subsurface S interstitial at the Al-terminated RuAl(100) surface, 1.4 S atoms/nm², most stable site 2.15 to 4.3 Å deep
functional: BEEF-vdW on rescaled rev-vdW-DF2 geometries
remark: the same calculation in rev-vdW-DF2 missed its lab check on pure metals
absorption energy (S referenced to gas-phase H2S − H2, negative = exothermic): 2.87 eV
relative energy (on-surface sulfur taken as zero): 4.63 eV

subsurface interstitial F under the Cu(111) surface, 2.0 F atoms/nm², most stable site 2.15 to 4.3 Å deep
functional: r2SCAN+rVV10 on rescaled rev-vdW-DF2 geometries
remark: the same calculation in rev-vdW-DF2 missed its lab check on pure metals
ΔE_abs(F) vs. HF(g) − ½ H2(g) (< 0 exothermic): 2.83 eV
relative energy (on-surface fluorine taken as zero): 3.33 eV

subsurface interstitial H under the ferromagnetic Ni(111) surface, 2.1 H atoms/nm², most stable site up to 2.15 Å deep
functional: r2SCAN+rVV10 on rescaled rev-vdW-DF2 geometries
remark: the same calculation in rev-vdW-DF2 missed its lab check on pure metals
E_abs(H) vs. ½ H2(g) (exothermic if < 0): 0.17 eV
relative energy (on-surface hydrogen taken as zero): 0.76 eV

interstitial O atom beneath the Pd(111) surface, 1.7 O atoms/nm², most stable site up to 2.15 Å deep
functional: RPBE on rescaled rev-vdW-DF2 geometries
remark: the same calculation in rev-vdW-DF2 missed its lab check on pure metals
absorption energy (O referenced to gas-phase H2O − H2, negative = exothermic): 3.22 eV
relative energy (on-surface oxygen taken as zero): 1.93 eV

subsurface O interstitial at the Si-terminated CoSi2(111) surface, 2.0 O atoms/nm², most stable site 2.58 to 5.16 Å deep
functional: RPBE on rescaled rev-vdW-DF2 geometries
remark: the same calculation in rev-vdW-DF2 missed its lab check on pure metals; the thin clean slab is slightly more stable with its upper planes slid
absorption energy (O referenced to gas-phase H2O − H2, negative = exothermic): 1.57 eV
relative energy (on-surface oxygen taken as zero): 1.41 eV

C at a subsurface interstitial site of Si-terminated tetragonal WSi2(112), 1.2 C atoms/nm², most stable site 2.15 to 4.3 Å deep
functional: r2SCAN+rVV10 on rescaled rev-vdW-DF2 geometries
remark: the same calculation in rev-vdW-DF2 missed its lab check on pure metals; a host atom moved far off its site
E_abs(C) relative to gas-phase CH4 minus 2 H2 (negative = energetically favorable): 4.61 eV
relative energy (on-surface carbon taken as zero): 2.26 eV

subsurface interstitial Cl under the Ru(0001) surface, 1.7 Cl atoms/nm², most stable site 2.15 to 4.3 Å deep
functional: rev-vdW-DF2
remark: this method missed its lab check on pure metals; metastable, as a structure with a displaced host atom lies over 1 eV lower
ΔE_abs(Cl) vs. HCl(g) − ½ H2(g) (< 0 exothermic): 7.32 eV
relative energy (on-surface chlorine taken as zero): 9.01 eV

subsurface interstitial H under the Ni-terminated δ-Ni2Si(100) surface, axes b < a < c, 1.9 H atoms/nm², most stable site 2.15 to 4.3 Å deep
functional: r2SCAN+rVV10 on rescaled rev-vdW-DF2 geometries
remark: the same calculation in rev-vdW-DF2 missed its lab check on pure metals; the clean slab may be magnetic
E_abs(H) vs. ½ H2(g) (exothermic if < 0): 0.84 eV

boron interstitial in the subsurface region of θ-CuAl2(001) (Al-terminated), 1.4 B atoms/nm², most stable site 2.15 to 4.3 Å deep
functional: r2SCAN+rVV10 on rescaled rev-vdW-DF2 geometries
remark: the same calculation in rev-vdW-DF2 missed its lab check on pure metals
energy of absorption per B atom from BH3 gas with release of 3/2 H2 gas (negative if exothermic): 0.13 eV
relative energy (on-surface boron taken as zero): 0.23 eV

subsurface interstitial O under the Al-terminated γ-TiAl(110) surface, indices of the four-atom cell, 1.5 O atoms/nm², most stable site 2.15 to 5 Å deep
functional: BEEF-vdW on rescaled rev-vdW-DF2 geometries
remark: the same calculation in rev-vdW-DF2 missed its lab check on pure metals
absorption energy (O referenced to gas-phase H2O − H2, negative = exothermic): -0.89 eV
relative energy (on-surface oxygen taken as zero): 0.97 eV

subsurface interstitial H under the Ni/Si-terminated NiSi(010) surface, axes b < a < c, 1.7 H atoms/nm², most stable site 2.15 to 4.3 Å deep
functional: r2SCAN+rVV10 on rescaled rev-vdW-DF2 geometries
remark: the same calculation in rev-vdW-DF2 missed its lab check on pure metals
E_abs(H) vs. ½ H2(g) (exothermic if < 0): 0.92 eV
relative energy (on-surface hydrogen taken as zero): 1.44 eV

interstitial B atom beneath the Mo(110) surface, 1.8 B atoms/nm², most stable site 2.15 to 4.3 Å deep
functional: BEEF-vdW on rescaled rev-vdW-DF2 geometries
remark: the same calculation in rev-vdW-DF2 missed its lab check on pure metals
energy of absorption per B atom from BH3 gas with release of 3/2 H2 gas (negative if exothermic): 0.55 eV
relative energy (on-surface boron taken as zero): 1.31 eV

subsurface H interstitial at the Si-terminated TaSi2(10-12) surface, 1.0 H atoms/nm², most stable site 2.15 to 4.3 Å deep
functional: rev-vdW-DF2
remark: this method missed its lab check on pure metals
E_abs(H) vs. ½ H2(g) (exothermic if < 0): 0.64 eV
relative energy (on-surface hydrogen taken as zero): 0.98 eV

subsurface interstitial C under the Nb(110) surface, 1.6 C atoms/nm², most stable site 2.15 to 4.3 Å deep
functional: r2SCAN+rVV10 on rescaled rev-vdW-DF2 geometries
remark: the same calculation in rev-vdW-DF2 missed its lab check on pure metals
E_abs(C) relative to gas-phase CH4 minus 2 H2 (negative = energetically favorable): 0.19 eV
relative energy (on-surface carbon taken as zero): -0.11 eV

subsurface O interstitial at the Si-terminated NiSi2(111) surface, 2.0 O atoms/nm², most stable site 2.58 to 5.16 Å deep
functional: RPBE on rescaled rev-vdW-DF2 geometries
remark: the same calculation in rev-vdW-DF2 missed its lab check on pure metals; a whole plane shifted sideways, so it may depend on the slab's size
absorption energy (O referenced to gas-phase H2O − H2, negative = exothermic): 1.62 eV
relative energy (on-surface oxygen taken as zero): 1.31 eV

interstitial F atom beneath the Al(111) surface, 2.0 F atoms/nm², most stable site 2.15 to 4.3 Å deep
functional: RPBE on rescaled rev-vdW-DF2 geometries
remark: the same calculation in rev-vdW-DF2 missed its lab check on pure metals
ΔE_abs(F) vs. HF(g) − ½ H2(g) (< 0 exothermic): 0.70 eV